Computed values

formula & case & functional & remark & result \\
\hline
dimerized Si(100)-(2×1) surface saturated with one H atom per dimer atom & reaction Si-H* + Mo(NtBu)2(NMe2)2 → Si-(Mo(NtBu)2(NMe2)2·H)* (Mo(NtBu)2(NMe2)2 = bis(tert-butylimido)bis(dimethylamido)molybdenum), at a gas pressure of 10 Pa, in a 2.36 nm² simulation cell & transition-state theory on HSE06-D3(BJ)//r²SCAN+rVV10 & r2SCAN+rVV10 missed its lab check on sticking probabilities; with estimated vibrations & log10(k/s⁻¹) from the adsorbed state at 250 °C 2.5 \\
amorphous TiO2 surface with 4.1 OH per nm², after Mo(cht)(CO)3 adsorption via H transfer from O-H* to cht, giving O-Mo(CO)3(cht·H)* & reaction Mo(CO)3(cht·H)* + H2 → MoH(CO)3(cht·H)* + H* (with that H on an atom that held the fragment), 1.46 nm² cell & r²SCAN+rVV10 & one patch of a glass that a learned potential made & d$_{TS}$(H–O) of the bond formed in the reaction 1.32 Å; d$_{TS}$(Mo–H) of the bond formed in the reaction 1.91 Å; H-H separation in the transition state, bond broken in the reaction 0.96 Å; lower bound on the imaginary frequency of the transition state 949 cm⁻¹ \\
clean tungsten (110) surface & bis(ethylbenzene)molybdenum adsorbed on a full inhibitor layer of aniline (bound by aniline → C6H6N* + ½ H2; 2.7 per nm²), slab cell with a surface area of 1.48 nm² & r²SCAN+rVV10 & - & nearest molecule-to-inhibitor H-H distance 2.03 Å; Δz of the precursor's Mo from the undisturbed layer's top heavy atom, positive above it 1.5 Å; net molecular charge in the adsorbed state (Bader partitioning) 0.06 e \\
bare Cu(111) & reaction AlH3(NMe3) → AlH2(NMe3)* + H* (AlH3(NMe3) = trihydrido(trimethylamine)aluminium) at a full inhibitor layer of butanethiol (bound by BuSH → C4H9S* + ½ H2; 6.1 per nm²), 1.48 nm² cell & optB88-vdW//r²SCAN+rVV10 & not checked against measurements; a surface atom is drawn up, over an unknown barrier; from a constrained structure, not a true saddle & ΔE$_{TS}$ (vs. separated reactants) 2.79 eV; activation energy from the adsorbed state 3.19 eV \\
clean ruthenium (0001) surface & bis(acetylacetonato)dicarbonylruthenium adsorbed on a full inhibitor layer of acetic acid (bound by AcOH → C2H3O2* + ½ H2; 7.6 per nm²), slab cell with a surface area of 1.57 nm² & optB88-vdW//r²SCAN+rVV10 & not checked against measurements & ΔE$_{ads}$ for the molecularly adsorbed state (negative = stable) -0.71 eV \\
OH-terminated amorphous HfO$_2$ (6.7 OH nm⁻²) & reaction O-H* + Hf(OiPr)4 → O-Hf(OiPr)3* + iPrOH (Hf(OiPr)4 = tetraisopropoxohafnium) at a full inhibitor layer of (dimethylamino)trimethylsilane (bound by SiMe3(NMe2) + H* → SiC3H9* + C2H7N; 2.5 per nm²), slab cell with a surface area of 1.19 nm² & HSE06-D3(BJ)//r²SCAN+rVV10 & not checked against measurements; a surface atom is drawn up, over an unknown barrier; one patch of a glass that a learned potential made; the top may be a constrained point on the way into the layer & ΔE$_{TS}$ (vs. separated reactants) 0.18 eV; TS energy on the inhibited surface relative to that on the uninhibited surface, each at its best site 2.88 eV \\
bare Mo(110) & reaction [C8H18O3P]* + Mo(CO)6 → [C8H18O3P]Mo(CO)5* + CO at a full inhibitor layer of octylphosphonic acid (bound by OctPO3H2 → PC8H18O3* + ½ H2; 5.9 per nm²), 1.54 nm² cell, gas at 10 Pa & transition-state theory on rev-vdW-DF2//r²SCAN+rVV10 & not checked against measurements; from a constrained structure, not a true saddle; the final products' energy is unknown; with estimated vibrations & log10 of the site-normalised net rate (s⁻¹) at 150 °C, parallel reactions not considered -144.2; log10 of the site-normalised net rate (s⁻¹) at 250 °C, parallel reactions not considered -117.3; log10 of the site-normalised net rate (s⁻¹) at 350 °C, parallel reactions not considered -99.1 \\
bare TiN(100) & reaction [C3H7O]* + MoO2Cl2 → Cl* + [C3H7O]MoO2Cl at a full inhibitor layer of isopropanol (bound by iPrOH → C3H7O* + ½ H2; 5.0 per nm²), 1.78 nm² cell, gas at 10 Pa & transition-state theory on optB88-vdW//r²SCAN+rVV10 & not checked against measurements; from a constrained structure, not a true saddle; in the adsorbed product the ligand only bridges to the surface; its electronic state is in doubt; the adsorbed precursor is ionized, so this holds only at about one per cell; the products lie above the transition state; the top may be a constrained point on the way into the layer; with estimated vibrations & log10 of the site-normalised net rate (s⁻¹) at 250 °C, parallel reactions not considered -6.0; log10 of the site-normalised net rate (s⁻¹) at 400 °C, parallel reactions not considered -5.2; log10 of the site-normalised net rate (s⁻¹) at 550 °C, parallel reactions not considered -4.6 \\